{"compound": "0.25 ML O(fcc)/Ir(111)-(2×2)", "system": "surface Ir atom (bonded to 9 Ir, and to Cl of the adsorbate; 1.2 Å below the adsorbate-free surface's top heavy atom) beside intact adsorbed SiCl4, coverage 0.98 per nm²", "method": "PBEsol ΔSCF on r2SCAN+rVV10 geometries", "remark": "its lab check passed, but had no case like this; at best metastable, as a reacted form is lower", "Ir 4f7/2 binding energy (referenced to the Fermi level, calibrated to one measured line) [eV]": 60.25, "Ir 4f7/2 BE shift from the substrate signal [eV]": -0.56}